Calculated properties

## CuAu$_{3}$Te$_{2}$ (No. 166), 197Au Mössbauer spectrum
r²SCAN+rVV10 results
quadrupole splitting ΔE$_{Q}$ of Au: -4.57 mm/s
zz component of the Au electric-field-gradient tensor in its principal axis system: -42.6 ×10²¹ V/m²
gold electric field gradient (EFG) asymmetry parameter: 0.25

## AuIn$_{2}$S$_{3}$Cl (No. 166), 197Au Mössbauer spectrum
DFT-r2SCAN results
quadrupole splitting ΔE$_{Q}$ of Au: 4.32 mm/s
zz component of the Au electric-field-gradient tensor in its principal axis system: 40.7 ×10²¹ V/m²
gold electric field gradient (EFG) asymmetry parameter: 0.00

## Ag2AuTe2 (C2/m), 197Au nuclear gamma resonance (NGR) spectrum
r²SCAN+rVV10 results
quadrupole splitting ΔE$_{Q}$ of Au: 2.12 mm/s
zz component of the Au electric-field-gradient tensor in its principal axis system: 20.0 ×10²¹ V/m²
gold electric field gradient (EFG) asymmetry parameter: 0.07

## Mg$_{4}$AuGe (No. 123), 197Au Mössbauer spectrum
DFT-r2SCAN results
quadrupole splitting ΔE$_{Q}$ of Au: -0.76 mm/s
zz component of the Au electric-field-gradient tensor in its principal axis system: -7.15 ×10²¹ V/m²
gold electric field gradient (EFG) asymmetry parameter: 0.00

## Sc$_{2}$RhIrIn$_{4}$ (No. 38), 193Ir Mössbauer spectrum
DFT-r2SCAN results
quadrupole splitting ΔE$_{Q}$ of Ir: 2.16 mm/s
zz component of the Ir electric-field-gradient tensor in its principal axis system: 12.2 ×10²¹ V/m²
iridium electric field gradient (EFG) asymmetry parameter: 0.97

## Hf3Fe2Au (P4/mmm), 197Au Mössbauer spectrum
DFT-r2SCAN results
quadrupole splitting ΔE$_{Q}$ of Au: -2.09 mm/s
zz component of the Au electric-field-gradient tensor in its principal axis system: -19.7 ×10²¹ V/m²
gold electric field gradient (EFG) asymmetry parameter: 0.00

## TiVIr$_{2}$ (No. 63), 193Ir Mössbauer spectrum
DFT-r2SCAN results
quadrupole splitting ΔE$_{Q}$ of Ir: 1.36 mm/s
zz component of the Ir electric-field-gradient tensor in its principal axis system: 8.55 ×10²¹ V/m²
iridium electric field gradient (EFG) asymmetry parameter: 0.46

## Ag$_{5}$Au$_{2}$Ge (No. 55), 197Au Mössbauer spectrum
DFT-r2SCAN results
quadrupole splitting ΔE$_{Q}$ of Au: -0.50 mm/s
zz component of the Au electric-field-gradient tensor in its principal axis system: -4.68 ×10²¹ V/m²
gold electric field gradient (EFG) asymmetry parameter: 0.24